Simulation summary

At the DFT-HSE06 level, BaOsF6 (space group R-3) shows a computed E<sub>g</sub>^dir of 2.30 eV.
According to r²SCAN+U, CsFeF<sub>3</sub> (space group Cmmm) has a shortest Fe–F distance of 2.12 Å and a shortest Cs–F distance of 2.96 Å.